First-principles data

crystal	symmetry	theory	result
LaRhZn intermetallic	Pnma, no. 62	r2SCAN meta-GGA	nearest neighbours (Rh–Zn) 2.68 Å; nearest neighbours (La–Rh) 2.98 Å
C$_{11}$H$_{13}$N$_5$O$_4$S	P$\bar{1}$, no. 2	r2SCAN+rVV10 shifted to the HSE06 gap	onset of direct absorption at 1 per μm 4.02 eV; calculated onset above band gap 0.06 eV; onset of direct absorption at 10 per μm 4.29 eV; direct absorption at 589 nm 0.00 per μm; efficiency of an ideal solar cell 0.5 μm thick by direct absorption 0.0 %
Hf2FePd	P4/mmm	r2SCAN meta-GGA	resistivity times mean free path along worst axis 26.4 ×10⁻¹⁶ Ω m²
Ti$_2$NbMn intermetallic	P4/mmm, no. 123	r2SCAN meta-GGA	resistivity times mean free path along worst axis 16.9 ×10⁻¹⁶ Ω m²
lanthanum manganese iridium germanide La$_2$MnIr$_3$Ge$_4$	P$\bar{4}$m2, no. 115	r2SCAN meta-GGA	plasma frequency 2.87 eV; rms Fermi velocity 3.26 ×10⁵ m/s; resistivity times mean free path 21.9 ×10⁻¹⁶ Ω m²; lowest plasma frequency 1.19 eV; highest plasma frequency 3.42 eV; resistivity times mean free path along best axis 15.9 ×10⁻¹⁶ Ω m²
C$_{18}$H$_{14}$Br$_4$N$_2$O$_6$	P$\bar{1}$, no. 2	r2SCAN+rVV10	field gradient Vzz (N) -2.52 ×10²¹ V/m²; field gradient's asymmetry (N) 0.58; quadrupole coupling size (N) 1.25 MHz; highest NQR line (N) 1.12 MHz
zirconium titanium telluride ZrTiTe$_3$	Cmc2$_1$, no. 36	r2SCAN+rVV10	resistivity times mean free path along worst axis 222 ×10⁻¹⁶ Ω m²; spin polarisation of current -15 %
bismuth copper cobalt oxide BiCu$_3$Co$_4$O$_{12}$	Im$\bar{3}$, no. 204	r2SCAN+U	electrons per atom (filled shells, Bi 6s) 1.9; band centre from the valence band top (filled shells, Bi 6s) -8.02 eV; electrons per atom (filled shells, Bi 6p) 1.2; band centre from the valence band top (filled shells, Bi 6p) -4.21 eV; electrons per atom (filled shells, Cu 3d) 9.1; band centre from the valence band top (filled shells, Cu 3d) -4.22 eV